* BaSrI2Br2 [Pmn21]: r2SCAN mean bond length at the Sr site for 9-fold coordination 3.435 angstrom
* Sr2CdB2O6 [C2/m]: HSE06 mean bond length at the Sr site for 9-fold coordination 2.692 angstrom